Calculated properties

monoclinic Y4N2Te3 in C2/m
functional: r2SCAN meta-GGA
modulus of rigidity (G): 30 GPa
elastic modulus (E): 76 GPa

orthorhombic TiNbCoNiSi2 in Pmc2_1
functional: r2SCAN meta-GGA
enthalpy of formation: -0.8 eV per atom

tetragonal NiSc2O4 in P4_122
functional: r2SCAN+U
magnetic moment per atom: 0.0 μB/atom

orthorhombic Ti4N3 in Cmmm
functional: r2SCAN meta-GGA
modulus of rigidity (G): 127 GPa
elastic modulus (E): 324 GPa

SrMgSbCl in R-3m
functional: r2SCAN+rVV10
enthalpy of formation: -1.7 eV per atom

orthorhombic Ni11Ir24Sb in Pmmm
functional: r2SCAN meta-GGA
remark: the magnetic order is undecided
magnetic moment per atom: 0.0 μB/atom

monoclinic BaPbSe2 in C2/c
functional: HSEsol
calculated lowest direct bandgap: 2.17 eV
ρ: 6.38 g/cm3
decomposition energy (negative if stable): 15 meV per atom

hexagonal Ca3AuAl3Ge2 in P-62m
functional: r2SCAN+rVV10
enthalpy of formation: -0.7 eV per atom

CaAs2O6 in P-31m, (10-12) surface
functional: r2SCAN+rVV10
surface formation energy: 1.1 J/m²

MgTa2C3 in C2/m
functional: r2SCAN meta-GGA
ρ: 10.39 g/cm3
decomposition energy (negative if stable): 112 meV per atom
cohesive energy per atom: 7.09 eV per atom
DOS at the Fermi level: 0.15 per eV per atom

monoclinic LiCo2Ni6Ga9As2 in P2/m, (010)-oriented surface
functional: RPBE
remark: relaxed again to a volume 8% larger than its try's
adsorption energy of atomic hydrogen at the GGA-RPBE level: -0.33 eV
*OH adsorption energy ΔE from RPBE: -0.24 eV
ΔE(*H) − ΔE(*OH) (GGA-RPBE): -0.09 eV

La7YZr6N14 in R-3
functional: r2SCAN meta-GGA
calculated energy gap: 0.0 eV

Ruddlesden–Popper Ba3Zr2O7
functional: r2SCAN meta-GGA
magnetic moment per atom: 0.0 μB/atom

rhombohedral MgBe10C4N2 in R-3m
functional: r2SCAN meta-GGA
enthalpy of formation: -0.6 eV per atom

trigonal GaAl2Se3 in P-3c1
functional: r2SCAN+D4
enthalpy of formation: -0.8 eV per atom

CaCoGa5 in P4/mmm, (102) surface, no spin
functional: r2SCAN meta-GGA
surface formation energy: 1.0 J/m²